Calculated properties

Task: estimate the r²SCAN result for the Σ35 (513)[11-2] symmetric tilt grain boundary in rock-salt MgO.
Answer: shortest Mg-Mg distance 2.66 Å, shortest Mg-O distance 1.86 Å and shortest O-O distance 2.82 Å